DFT results

MnP-type NiSi, (100) face, 7.7 Å film by GGA-PBE (remark: doubtful) → mean density of states in a window of roughly ±0.2 eV centred on E_F 0.559 states/eV per atom
rhombohedral ZrSiC2 in R3m, (11-20) face, 6.6 Å film by GGA-PBE (remark: doubtful: it includes the strain energy of another functional's geometry) → specific surface energy 1.43 J/m²
hexagonal ordered NiAs0.5Sb0.5 in P-6m2, neutral vacant arsenic site (VAs), 32-atom cell by r²SCAN → mean density of states in a window of roughly ±0.4 eV centred on E_F 0.539 states/eV per atom
orthorhombic MnFe3Co4B4 in Amm2 by PET-OMat-S (machine-learned potential) → formation enthalpy -0.28 eV per atom
trigonal TaWS2Se2 in P3m1, sulfur-site antimony (SbS) (next to 3 Ta), 1 in 8 by DFT-LDA (remark: doubtful: the average over energy may be far from the value at the Fermi level itself, and can even change the other way) → mean density of states in a window of roughly ±0.4 eV centred on E_F 0.362 states/eV per atom
PbCaH4 in Pmn21, (100) surface, 7.2 Å film by GGA-PBEsol → specific surface energy 0.37 J/m²
Mo2ReS6 in Cm by PBE+D3(BJ) → unit-cell parameter a 16.32 angstrom, b lattice parameter 3.132 angstrom, c 6.250 angstrom, density 6.195 g/cm^3, average nearest-neighbor distance ⟨d_NN⟩ 2.388 angstrom, β angle of the conventional unit cell 106.8 degrees
tetragonal Cd2InVAs4 in I-4, cadmium-site magnesium (Mg_Cd) (site 2 of 2), 1 in 8 by GGA-PBE → substitution energy -0.73 eV
ScBi2FeO6 in R3 by r²SCAN (remark: not the ground state) → maximum atom-resolved spin moment 3.857 μB
AlPO4 in P21, (001) surface, 4.5 Å film by r²SCAN (remark: doubtful: it includes the strain energy of another functional's geometry) → specific surface energy 0.55 J/m²
orthorhombic KLiHfN2 in Pmm2, neutral vacant lithium site (VLi), 30-atom cell by GGA-PBE → cell spin magnetic moment 0.999 μB, maximum atom-resolved spin moment 0.078 μB
Sc2O3 in R-3c, (0001) surface, 7.1 Å film by vdW-DF2 (remark: doubtful: it includes the strain energy of another functional's geometry) → specific surface energy 1.66 J/m²